Calculated properties

Compound & Method & C-H distance in the transition state (breaking bond) [Å] & H-O distance in the transition state (forming bond) [Å] & Magnitude of the transition state's imaginary frequency (rigid slab) [cm-1] & Net Bader charge on the adsorbate in the transition state [e] & Zero-point correction to the forward barrier [eV] \\
\hline
the reaction CHCHCCH* + O* → CHCCHC* + OH* on Ru(10-15) & rev-vdW-DF2 & 1.43 & 1.28 & 1657 & -1.66 & -0.12 \\